Calculated properties

caesium hexafluorotantalate (CsTaF6) (R-3m, no. 166) by r2SCAN → volume per atom 19.0 Å3/atom
Ni5Pd7 (C2/m, no. 12) by r2SCAN → calculated VBM–CBM gap 0.00 eV
Na6Ca4(O2)(SO4)6 (P1, no. 1) by derived from HSE06, and from the study of self-trapping (r2SCAN, with the carrier's self-interaction removed) → calculated Eg − STH level depth 1.77 eV
Rb4Ta5W10N20(100) surface (Amm2, no. 38) by r2SCAN+rVV10 → work function Φ 2.09 eV
Be2SiC2 (P42/nmc, no. 137) by the study of doping limits (r2SCAN, against HSE06's band edges) → p-type doping limit relative to the valence band maximum 0.60 eV, n-type doping limit below the conduction band minimum 0.02 eV
2H-VTe2 (P63/mmc) by r2SCAN+rVV10 → interlayer sliding barrier 2.13 meV/Å^2, sliding energy barrier (higher value if there are two interlayer gaps) 2.13 meV/Å^2
BaSr2La9Cu6N12 (Amm2) by r2SCAN → volumetric mass density 6.58 g/cm³, energy above the convex hull of competing phases 35 meV/atom, E_coh 5.10 eV/atom, D(EF) 0.21 per eV per atom
Sr2PaN3 (C2/m, no. 12) by HSE06 → calculated smallest valence-to-conduction band separation at the same k-point 2.44 eV, calculated Eg (with SOC) 2.19 eV
SrCaZr10Bi2N5 (Cmcm, no. 63) by r2SCAN → magnetic moment per atom 0.00 μB per atom
Ni3InAs(10-12) surface (P-6m2, no. 187), slab: large by RPBE → DFT-RPBE adsorption energy E_ads of H -0.08 eV, DFT-RPBE adsorption energy E_ads of O 0.59 eV, ΔE_H* − ΔE_O* (RPBE) -0.67 eV
Ga3AsS3 (Cm, no. 8) by r2SCAN+rVV10 → G 34 GPa, E 84 GPa
3C-SiC (F-43m) by r2SCAN → volumetric mass density 3.22 g/cm³, energy above the convex hull of competing phases -294 meV/atom, E_coh 6.44 eV/atom [expt.: density = 3.17 g/cm³ (zincblende, 300 K), cohesive energy = 6.34 eV per atom (β (cubic))]